First-principles data

compound  space group  system  method  result
HfCoP  Pnma  (112) surface, no spin  r2SCAN+rVV10  WF 4.14 eV
BaMg6Al6Ti2O20  R-3, no. 148  -  r2SCAN+U  total magnetic moment per atom 0.00 μ_B/atom
Ba2SrCaZr2Nb2O12  R-3, no. 148  -  DFT (r2SCAN)  formation enthalpy -3.23 eV/atom
Ca43Sc6Al17  P1, no. 1  -  DFT (r2SCAN)  total magnetic moment per atom 0.00 μ_B/atom